DFT results

r2SCAN run on nitrogen incorporated in place of oxygen in an amorphous In-Ga-O network (In-to-Ga ratio of 1 to 5), at an O site originally bonded to Ga at 1.87 Å, Ga at 1.91 Å, Ga at 1.92 Å (remark: a learned potential made the glass; not checked against measurements, and a related check on crystals missed; a single hole may be bound too weakly; one site in one model) finished: effective electron correlation energy (U) = 0.30 eV
DD-PBE0 + transition-state theory with r2SCAN prefactors run on H_i defect in amorphous In-Ga-Zn oxide, cation ratio In:Ga:Zn = 3:1:2, 168-atom sample no. 6 (remark: a learned potential made the glass; the activation energy is too high, to judge by measurements; the highest saddle's energy is only estimated; corrected for the glass's own relaxation) finished: log10 D (cm²/s) at 100 °C, q = +1 = -16.4, log10 D (cm²/s) at 200 °C, q = +1 = -13.4, log10 D (cm²/s) at 300 °C, q = +1 = -11.4, log10 D (cm²/s) at 400 °C, q = +1 = -10.1
PBEsol ΔSCF on r2SCAN+rVV10 geometries run on hydroxylated (-111) surface of monoclinic ZrO2 with 4.5 bridging OH groups per nm², O atom (in C6H18N3O3Zr; bonded to 2 O) of the adsorbed product of the step O-Zr(NMe2)3* + O3 → O-Zr(NMe2)2(NMeCH2-OOOH)* (earlier: Zr(NMe2)4 binds at O-H and loses NMe2 as HNMe2), coverage 0.75 per nm² (remark: not checked against measurements; the product may have lower forms; less sure, as electrons probably drifted into a level that the hole pulls down) finished: core-level O 1s binding-energy shift (relative to O bonded to 2 O in gaseous O3) = -7.72 eV
ωB97M-V//ωB97X-D3(BJ) run on the gas-phase ion-pair formation e⁻ + GeBr4 → GeBr3⁺ + Br⁻ + e⁻ (remark: not checked against measurements) finished: minimum energy thermochemically required for the reaction at 0 K = 7.87 eV
r2SCAN run on amorphous In-Ga oxide (In:Ga = 1:1), In atom (neighbours O at 2.04, 2.07 and 2.20 Å; nearest metal Ga at 3.03 Å; 1.58 Å from the defect) with the most spin in its sphere at an O vacancy holding one H (charge 0; as H on metal; the missing O was bonded to 1 In and 2 Ga; nearest metals In at 1.6 Å, Ga at 2.0 Å, Ga at 2.7 Å, Ga at 3.5 Å and In at 3.7 Å) (remark: not checked against measurements; a learned potential made the glass; this method's Ga and In couplings were 30 to 70% too small in two measured radicals; the isotropic part lacks core polarization; this form is never the stable one in HSE06) finished: A_iso(¹¹⁵In) = 4876 MHz, principal value of A(¹¹⁵In) with the smallest magnitude = 4763 MHz, ¹¹⁵In HFCC (intermediate-magnitude principal component) = 4766 MHz, principal ¹¹⁵In hyperfine coupling constant of greatest magnitude = 5099 MHz
r2SCAN+rVV10 run on bare Ru(0001) slab, reaction [CHO2]* + Ru(tmm)(CO)3 → [CHO2]Ru(tmm)(CO)2* + CO (Ru(tmm)(CO)3 = tricarbonyl(trimethylenemethane)ruthenium) at a full inhibitor layer of HCOOH (bound by HCOOH → CHO2* + ½ H2; 7.6 per nm²), 1.57 nm² cell (remark: an unconfirmed saddle) finished: Bader charge of the reacting O atom at the transition state = -1.23 e, Bader charge of the reacting Ru atom at the transition state = 0.90 e, Bader charge of the reacting C atom at the transition state = 1.17 e
r2SCAN run on amorphous In-Ga-Zn-O (In:Ga:Zn = 1:1:2), Zn atom (bonded to 4 O; 3.53 Å from the defect) at an O vacancy holding one H (charge +1; as H on metal; the missing O was bonded to 1 Ga and 2 Zn; nearest metals Ga at 1.8 Å, Zn at 2.0 Å, Zn at 2.5 Å, Zn at 3.5 Å and Zn at 3.7 Å) (remark: such values missed their lab check; a learned potential made the glass; the sign means little, as η is near 1) finished: ⁶⁷Zn quadrupole coupling constant (C_Q) = 24.4 MHz, electric field gradient asymmetry parameter = 0.94
harmonic transition-state theory on optB88-vdW//rev-vdW-DF2 run on AlCl4(ads) → AlCl3(ads) + Cl(ads) on Al-terminated RuAl(100) (remark: the same calculation in rev-vdW-DF2 missed its lab check on barriers) finished: log10 k_fwd (s⁻¹) at 200 °C = 10.7, log10 k_fwd (s⁻¹) at 300 °C = 11.1, log10 k_fwd (s⁻¹) at 400 °C = 11.3, log10 of the reverse reaction rate per site in s⁻¹ at unit coverages and 300 °C = 10.0